r2SCAN+U run on Mn3Mg10O16 (space group C2/m, #12) finished: formation enthalpy = -2.71 eV/atom
r2SCAN+rVV10 run on RuO2 (space group Pnma, #62) finished: formation enthalpy = -1.11 eV/atom; vs measured: RuO2 (tetragonal, P42/mnm): formation enthalpy -305 kJ/mol, or -1.054 eV/atom (298 K)
DFT (PBEsol) run on cubic double perovskite NbYBa2O6 finished: formation enthalpy = -3.19 eV/atom
DFT (r2SCAN) run on VCoSb (space group Pmm2) finished: formation enthalpy = -0.19 eV/atom